Calculated properties

Task: estimate the DFT (r2SCAN) result for W2SiP in P4mm.
Answer: average Bader charge of W 0.35 e, average Bader charge of Si 0.11 e and average Bader charge of P -0.82 e

Q: What does DFT (r2SCAN) give for EuAu3 in Cmcm?
A: The average Bader charge of Eu is 1.49 e and the average Bader charge of Au is -0.50 e.

Task: estimate the r²SCAN+rVV10 result for calcium tetrahydroxyborate in P-1.
Answer: average Bader charge of Ca 1.66 e, average Bader charge of H 0.62 e, average Bader charge of B 2.43 e and average Bader charge of O -1.43 e

Q: What does DFT (r2SCAN) give for HfCoCuIn in F-43m?
A: The average Bader charge of Hf is 1.44 e, the average Bader charge of Co is -0.75 e, the average Bader charge of Cu is -0.66 e and the average Bader charge of In is -0.02 e.